Computed values

GdCoSi3 (100) (I4mm), 8.1 Å film by BEEF-vdW => magnetization M 1.36 μB per atom
FeIr2Pd (R-3m), (11-20) surface, 6.7 Å film by DFT-r2SCAN => magnetization M 0.90 μB per atom
CoAs2O6 (11-20) (P-31m), 9.6 Å film by DFT-r2SCAN (remark: not the ground state) => magnetization M 0.33 μB per atom
TiVO4 (P21/m), (010) surface, 7.3 Å film by TASK => magnetization M 0.17 μB per atom